Simulation summary

substitutional O on the N site at the Σ5 (210)/[001] STGB of rock-salt TiN, 0.80 nm² per solute atom; RPBE (remark: not checked against measurements); lowest segregation energy, referenced to a substitutional site in bulk TiN (negative values favour segregation) -0.31 eV